Computed values

Compound; Space group; System; Method; Remark; Result
lanthanum iridium oxide LaIrO3; Pnma; -; DFT (r2SCAN); -; lattice thermal conductivity in its best direction at 300 K by the Boltzmann equation in r2SCAN 7.50 W/(m K)
iron cobalt phosphide FeCoP; Pnma; -; DFT (r2SCAN); -; "density 7.50 g/cm³; energy above competing phases -30 meV/atom; cohesive energy 4.69 eV/atom; states at Fermi level 0.25 per eV per atom"
ScTe5; P-1; -; DFT (r2SCAN); -; volume 35.2 Å³/atom
sodium palladium carbide Na2PdC2; P-3m1; -; r²SCAN+rVV10; -; "density 3.33 g/cm³; energy above competing phases 43 meV/atom; cohesive energy 4.42 eV/atom"
cadmium metagermanate ilmenite; -; -; optB86b-vdW; -; magnetic moment 0.00 μB/atom
nickel platinum silicide Ni2PtSi4; R-3m; -; DFT (r2SCAN); -; volume 13.6 Å³/atom
Zr5Si3N; P63/mcm; (10-12) surface; DFT (r2SCAN); -; work function 3.12 eV
Na2InTi(PO4)3; Cc; -; DFT (r2SCAN); -; "free path beyond which half of the heat is carried at 300 K by the Boltzmann equation in r2SCAN 10.0 nm; mean lattice thermal conductivity with one isotope of each element at 300 K by the Boltzmann equation in r2SCAN 1.11 W/(m K); share of the heat-carrying phonons' scattering that is by four-phonon collisions at 300 K by the Boltzmann equation in r2SCAN 29.1 %"
TaNb12In3 intermetallic; Pmmm; -; Ziman's formula (on r²SCAN's electron-phonon coupling, with PBEsol's spin-orbit correction); -; rise of the phonon-limited resistivity with temperature at 300 K 0.353 % per K
ZnSO4 (zinc sulfate); Pnma; (1 1 1)-oriented surface; DFT (r2SCAN); -; surface energy 0.60 J/m2
scandium platinum silicide ScPtSi2; Pnma; -; phonons alone in r²SCAN, at 300 K; -; mean free path of electrons at 300 K in r2SCAN 4.7 nm
CaFe2O4-type calcium gallate; -; -; G0W0 from r²SCAN; -; computed least direct gap by G0W0, before the exciton 5.87 eV
SrSc2S4; Pnma; temperature: 300, mass of: Sc, mass: 175.0; Boltzmann equation in r²SCAN, with Sc's mass set to 175; -; "share of the lattice thermal conductivity that is tunnelling between modes at 300 K by the Boltzmann equation in r2SCAN, with one element's mass changed 6.34 %; share of the heat-carrying phonons' scattering that is by four-phonon collisions at 300 K by the Boltzmann equation in r2SCAN, with one element's mass changed 4.3 %; free path beyond which half of the heat is carried at 300 K by the Boltzmann equation in r2SCAN, with one element's mass changed 42.7 nm; lattice thermal conductivity along a at 300 K by the Boltzmann equation in r2SCAN, with one element's mass changed 2.37 W/(m K); lattice thermal conductivity along b at 300 K by the Boltzmann equation in r2SCAN, with one element's mass changed 4.55 W/(m K); lattice thermal conductivity along c at 300 K by the Boltzmann equation in r2SCAN, with one element's mass changed 2.65 W/(m K)"
lanthanum indium telluride La3InTe6; P21212; -; r²SCAN+rVV10; -; volume 33.3 Å³/atom
LaPd5 intermetallic; P6/mmm; (10-11)-oriented surface; DFT (r2SCAN); -; surface energy 1.51 J/m2
Sr4ZrTi3O12; I4mm; -; DFT (r2SCAN); -; "density 5.14 g/cm³; energy above competing phases 23 meV/atom; cohesive energy 6.52 eV/atom"
LaCd2 intermetallic; P6/mmm; -; DFT (r2SCAN); the magnetic order is undecided; "largest atomic moment 0.13 μB; magnetisation 0.04 T; size of the spin polarisation at Fermi level 19 %; lead of parallel spins over the best other order 3 meV per magnetic atom"
stannite Cu2CdSnS4; I-42m; -; r²SCAN+rVV10; -; bulk modulus 75 GPa
Zn5SeS4; I-4m2; -; hybrid DFT (HSE06); -; volume 20.6 Å³/atom
Sb2TeSe2; R3m; -; r²SCAN with independent particles and HSE06's gap, where absorption reaches 1 per μm; by direct transitions alone, 0.02 eV above the indirect gap; photon energy at which absorption reaches 1 per μm 0.47 eV
BaZnSbF; P4/nmm; -; DFT (r2SCAN); -; formation energy -2.01 eV/atom
Ag2HgSnTe2S2; C2; -; hybrid DFT (HSE06); -; computed least direct gap 0.75 eV
Fe3Ni13 intermetallic; P-6m2; -; DFT (r2SCAN); -; "shear modulus 102 GPa; Young's modulus 264 GPa"
LaGaSe2; R-3m; temperature: 300, bands: hse06, carriers: electrons, doping: 19; phonons at Γ and the response to a field (r²SCAN+rVV10); -; "static permittivity, as AMSET was given it 29.6; polar phonon's effective energy 19 meV"